r²SCAN+rVV10//rev-vdW-DF2 predicts that Ir(211) with adsorbed C2H6 (remark: the same calculation in rev-vdW-DF2 missed its lab check) has an adsorption energy E_ads (negative = bound) of -0.57 eV and an energy of formation from CH4(g) and H2(g) of 0.24 eV.